Computed values

With B3LYP-D4/C-PCM, we obtain for the first intermediate in the aqueous cleavage of the Ga-As bond of Ga(OH)2(H2O)-AsH2 (a cluster model of GaAs) by HF (4 further explicit waters, etchant at 1 mol/L, a path on which the metal first binds the new group; at this point: with the bond whole and a new group other than water on the metal) a Ga-As bond distance (bond to the leaving group) of 2.418 angstrom, a gallium–fluorine distance in the new bond of 1.863 angstrom and a bond angle between the newly attached and departing groups of 115 degrees.